Simulation summary

We ran r2SCAN on Si solute atom at the Σ9 (114) symmetric tilt grain boundary about the [1-10] axis in body-centred cubic W (substituting for W 2.0 Å from the boundary plane, one solute atom per 0.85 nm²) (remark: this method missed its lab check) and found that its segregation energy from a substitutional site in bulk W (negative if bound) is -0.57 eV.